First-principles data

a-In-Zn-O (cation ratio In:Zn = 1:3), O atom (bonded to 4 Zn; 3.18 Å from the defect) at an O vacancy with one H 3.2 Å away (charge -1; as H on metal; the missing O was bonded to 4 Zn; the metals nearest to the vacant site are Zn at 1.5 Å, Zn at 1.6 Å, Zn at 2.0 Å, Zn at 2.7 Å and Zn at 3.2 Å) by r2SCAN (remark: such values missed their lab check; a learned potential made the glass; it may ionize in a larger cell; metals trap two of the electrons, and in HSE06 such forms are almost never as stable as charge +1) → C_Q(¹⁷O) -2.49 MHz, asymmetry parameter of the nuclear quadrupole interaction 0.74
a-Ga-Zn-O (cation ratio Ga:Zn = 1:1), O atom (bonded to 1 Ga and 3 Zn at 1.88 to 2.13 Å), pristine structure from quench run 3 by LAK on r²SCAN geometries (remark: such values missed their lab check; a learned potential made the glass) → C_Q(¹⁷O) -1.62 MHz
amorphous Ga-Zn oxide (Ga:Zn = 1:5), O atom (of a hydroxyl; neighbours Zn at 2.02 Å (which has 4 O), Zn at 2.06 Å (4 O), Zn at 2.07 Å (2 O); H at 1.017 Å; 1.02 Å from the defect) at interstitial H (charge -1; as a hydroxyl; nearest metals Zn at 2.5 Å, Zn at 2.5 Å, Zn at 2.6 Å, Zn at 2.6 Å and Zn at 2.9 Å) by HSE06 on r²SCAN geometries (remark: such values missed their lab check; a learned potential made the glass; it may ionize in a larger cell; metals trap two of the electrons, and in HSE06 such forms are almost never as stable as charge +1; includes a lasting rearrangement of the glass; the sign means little, as η is near 1) → C_Q(¹⁷O) 2.85 MHz, asymmetry parameter of the nuclear quadrupole interaction 0.88
amorphous In-Ga-Zn-O (In:Ga:Zn = 10:1:1), O atom (bonded to 3 In at 2.06 to 2.24 Å), pristine structure from quench run 6 by r²SCAN with semicore states (remark: such values missed their lab check; a learned potential made the glass) → C_Q(¹⁷O) -3.72 MHz
a-Ga-Zn-O (cation ratio Ga:Zn = 5:1), O atom (bonded to 3 Ga; 3.12 Å from the defect) at an O vacancy with one H 3.9 Å away (charge +1; as H on metal; the missing O was bonded to 3 Ga; the metals nearest to the vacant site are Ga at 1.8 Å, Ga at 2.1 Å, Ga at 2.4 Å, Ga at 2.9 Å and Ga at 3.2 Å) by r2SCAN (remark: such values missed their lab check; a learned potential made the glass) → C_Q(¹⁷O) 5.85 MHz, asymmetry parameter of the nuclear quadrupole interaction 0.33
amorphous In-Ga-Zn oxide (In:Ga:Zn = 2:1:3), O atom (bonded to 1 In, 1 Ga and 2 Zn; to 1 Ga and 2 Zn without the defect; 2.64 Å from the defect) at two interstitial H from a split H2 (charge 0; as one H on metal and a hydroxyl; the metals nearest to either H are Zn at 1.7 Å, Zn at 1.8 Å, Zn at 2.2 Å, In at 2.6 Å and In at 2.8 Å) by HSE06 on r²SCAN geometries (remark: such values missed their lab check; a learned potential made the glass) → C_Q(¹⁷O) -2.00 MHz
non-crystalline Ga2O3, O atom (bonded to 3 Ga; 3.83 Å from the defect) at interstitial H (charge +1; as a hydroxyl; nearest metals Ga at 2.4 Å, Ga at 2.7 Å, Ga at 3.1 Å, Ga at 3.3 Å and Ga at 3.3 Å) by r2SCAN (remark: such values missed their lab check; a learned potential made the glass) → C_Q(¹⁷O) -5.59 MHz, asymmetry parameter of the nuclear quadrupole interaction 0.74
amorphous In-Ga-Zn-O (In:Ga:Zn = 1:3:6), O atom (bonded to 1 In, 1 Ga and 1 Zn at 1.83 to 2.06 Å), pristine structure from quench run 5 by LAK on r²SCAN geometries (remark: such values missed their lab check; a learned potential made the glass) → C_Q(¹⁷O) 3.16 MHz
a-Ga-Zn-O (cation ratio Ga:Zn = 2:1), O atom (bonded to 3 Ga; 3.78 Å from the defect) at interstitial H (charge +1; as a hydroxyl; nearest metals Ga at 2.4 Å, Zn at 2.5 Å, Ga at 2.6 Å, Ga at 3.0 Å and Ga at 3.1 Å) by r2SCAN (remark: such values missed their lab check; a learned potential made the glass) → C_Q(¹⁷O) 5.55 MHz, asymmetry parameter of the nuclear quadrupole interaction 0.23
a-In-Zn-O (cation ratio In:Zn = 5:1), O atom (bonded to 4 In; 2.70 Å from the defect) at an O vacancy holding one H (charge +1; as H on metal; the missing O was bonded to 4 In; nearest metals In at 2.0 Å, In at 2.3 Å, In at 2.5 Å, In at 2.9 Å and Zn at 3.4 Å) by r2SCAN (remark: such values missed their lab check; a learned potential made the glass) → C_Q(¹⁷O) 4.08 MHz, asymmetry parameter of the nuclear quadrupole interaction 0.36
amorphous In-Ga-Zn-O (In:Ga:Zn = 1:2:1), O atom (bonded to 3 Ga and 1 Zn; 3.45 Å from the defect) at an O vacancy with one H 2.4 Å away (charge -1; as H on metal; the missing O was bonded to 3 Ga; the metals nearest to the vacant site are Ga at 1.4 Å, Zn at 2.0 Å, Ga at 2.3 Å, Zn at 3.0 Å and Ga at 3.2 Å) by LAK on r²SCAN geometries (remark: such values missed their lab check; a learned potential made the glass; metals trap two of the electrons, and in HSE06 such forms are almost never as stable as charge +1; the sign means little, as η is near 1) → C_Q(¹⁷O) -2.12 MHz
a-In-Zn-O (cation ratio In:Zn = 1:2), O atom (bonded to 1 In and 3 Zn; 3.60 Å from the defect) at an O vacancy (charge 0; the missing O was bonded to 2 In and 1 Zn; nearest metals Zn at 1.6 Å, In at 1.7 Å, In at 1.8 Å, In at 3.3 Å and Zn at 3.6 Å) by LAK on r²SCAN geometries (remark: such values missed their lab check; a learned potential made the glass) → C_Q(¹⁷O) 2.07 MHz
amorphous InGaZnO4 of low density (4.75 g/cm³), O atom (bonded to 1 In, 1 Ga and 1 Zn; 3.30 Å from the defect) at two interstitial H from a split H2 (charge 0; as one H on metal and a hydroxyl; the metals nearest to either H are Zn at 1.9 Å, In at 1.9 Å, Ga at 2.4 Å, In at 2.5 Å and Zn at 3.2 Å) by LAK on r²SCAN geometries (remark: such values missed their lab check; a learned potential made the glass) → C_Q(¹⁷O) 4.12 MHz
a-In-Ga-O (cation ratio In:Ga = 1:5), O atom (neighbours Ga at 1.84 Å (which has 5 O), Ga at 1.88 Å (4 O), Ga at 2.05 Å (4 O); 2.45 Å from the defect) at an O vacancy with one H 2.2 Å away (charge -1; as H on metal; the missing O was bonded to 3 Ga; the metals nearest to the vacant site are Ga at 1.5 Å, Ga at 1.6 Å, Ga at 2.2 Å, In at 3.2 Å and Ga at 3.4 Å) by HSE06 on r²SCAN geometries (remark: such values missed their lab check; a learned potential made the glass; metals trap two of the electrons, and in HSE06 such forms are almost never as stable as charge +1) → C_Q(¹⁷O) 6.12 MHz, asymmetry parameter of the nuclear quadrupole interaction 0.65
a-In-Ga-O (cation ratio In:Ga = 1:1), O atom (bonded to 2 In and 1 Ga; 2.83 Å from the defect) at an O vacancy holding two H (charge 0; as two H on metals; the missing O was bonded to 3 Ga; nearest metals Ga at 1.6 Å, Ga at 2.1 Å, Ga at 2.4 Å, In at 3.3 Å and Ga at 3.4 Å) by r2SCAN (remark: such values missed their lab check; a learned potential made the glass; includes a lasting rearrangement of the glass; the sign means little, as η is near 1) → C_Q(¹⁷O) 4.32 MHz, asymmetry parameter of the nuclear quadrupole interaction 0.93
amorphous In-Ga-Zn-O (In:Ga:Zn = 1:4:1), O atom (bonded to 2 In and 1 Ga at 1.89 to 2.16 Å), pristine structure from quench run 4 by r²SCAN with semicore states (remark: such values missed their lab check; a learned potential made the glass) → C_Q(¹⁷O) 5.09 MHz